Formula; Symmetry; System; expt.; Method; Remark; Result
CdZn4S4Te; R3m; -; -; MACE-MPA-0 (machine-learned potential); -; "elastic constant C44 18.02 GPa; Hill-averaged Poisson ratio 0.322; v_L (polycrystal) 4.287 km/s; S-wave velocity of the polycrystalline material 2.196 km/s; θ_D^el 257.0 K"
Cd3 Se3 Te1 Zn1; No. 8; uniaxially strained by +1.5% along [100]; -; DFT (PBEsol); without LO-TO splitting; highest optical phonon frequency at Γ 193 1/cm
LiCd₂InS₄ (lithium cadmium indium sulfide); No. 121; -; -; DFT (PBEsol); -; "softest optical mode frequency at q = 0 (negative if unstable) 63.30 1/cm; average ε_∞ 5.649; zero-frequency electronic refractive index (directional average) 2.377"
RbLi₂As (rubidium lithium arsenide); No. 166; cell parameters taken from RbLi₂Sb; -; sX-LDA; -; computed energy band gap 0.66 eV
Ba₂VO₄ (barium vanadium oxide); No. 139; under biaxial strain of +2% in the (100) plane; -; HSE06 hybrid DFT; -; computed energy band gap 2.23 eV
Co₅Al₄Si (cobalt aluminum silicide); No. 123; -; -; WC; -; magnetic moment 0.11 μ_B/atom
CaIrO3-type MgGeO₃; -; -; MgGeO3 (phase not stated): refractive index 1.755 (at 589 nm, middle principal value); HSE06+BSE; -; index of refraction n at a wavelength of 589 nm accounting for electron-hole attraction 1.992
LiCaCO3F; P-6m2; -; -; DFT (PBEsol); -; electron band mass 0.76 m0
ScRuPtSn intermetallic; No. 119; -; -; HSE06 hybrid DFT; -; volume per atom 16.6 A^3/atom
Ba₂HgBiSb (barium mercury bismuth antimonide); No. 11; -; -; r2SCAN meta-GGA; -; enthalpy of formation -0.94 eV atom⁻¹
Ge4 Pt3 Si1; No. 160; -; -; optB88-vdW; -; volume per atom 20.6 A^3/atom
Al2 B1 C1 Hf4; No. 164; -; -; DFT (PBEsol); -; electrical resistivity at 300 K 37.8 uOhm cm